First-principles data

Crystal	Space group	Functional	Formation enthalpy [eV per atom]
HgCsIBr2	P21/m, No. 11	r2SCAN+rVV10	-1.1
Cr8Fe2NiCuS16	R3m, No. 160	r²SCAN	-0.9
CuHf3	Pm-3n, No. 223	r²SCAN	0.1
Ba2Au4Ga3Bi	P-4m2	r²SCAN	-0.6
LaZn3As3	Pnma	r²SCAN	-0.7
K3CmO3	Imma, No. 74	r²SCAN	-2.1
Ga2TiZr6	P-62m, No. 189	r²SCAN	-0.3
FrRbSb3	Fmmm	r2SCAN+rVV10	-0.5
Ba2LiSi3	Fddd, No. 70	r²SCAN	-0.5
AuPd2Co	R-3m, No. 166	r²SCAN	0.0
La3Pt3Ga	C2/m	r²SCAN	-1.2
ordered Rh2As0.5P0.5	R-3m, No. 166	r²SCAN	-0.7
Ag8SeS2	C2/m, No. 12	r²SCAN	0.0
Sn3PtSc3	C2/m, No. 12	r²SCAN	-0.8
NiCrSe4	C2/m	r2SCAN+rVV10	-0.5
Zn2CuPt2Ti2Mg	P-4m2, No. 115	r²SCAN	-0.6
Bi6SrBa3Se13	P21/m, No. 11	r2SCAN+rVV10	-1.2
Ag5NiMg6	Immm, No. 71	r²SCAN	-0.2
Rh2MnTi	P4/mmm, No. 123	r²SCAN	-0.7
V2CrCl6	P-1, No. 2	r2SCAN+U+rVV10	-1.5
SnTl2TeSe	P21/m, No. 11	r2SCAN+rVV10	-0.4
C14H12N2NiO4	P21/c, No. 14	r2SCAN+rVV10	-0.2
TlRbGeOSeS	C2/m, No. 12	r2SCAN+rVV10	-1.1
Pt2Pd6Nb	C2/m, No. 12	r²SCAN	-0.3
Pd3Mn2Sb	P-3m1, No. 164	r²SCAN	-0.5
C12H14N4	P-1, No. 2	r2SCAN+rVV10	0.0
Rb5CuAs2	P63/mmc	r2SCAN+rVV10	-0.4
Sb2OF8	P2/c, No. 13	r2SCAN+rVV10	-2.3
Ca6AgGa	I4/mmm	r²SCAN	-0.2
C7H8Br2Pd	Pnma, No. 62	r2SCAN+rVV10	0.0
CuMnYGe2	I-4m2, No. 119	r²SCAN	-0.6
NpO2(NO3)2·3H2O	P-1, No. 2	r2SCAN+rVV10	-1.2